Simulation summary

Within DFT (LDA), a Pt₂InAs(100) slab [Pmn2₁] (5.5 Å thick film) is found to have an E_surf of 1.4 J m⁻².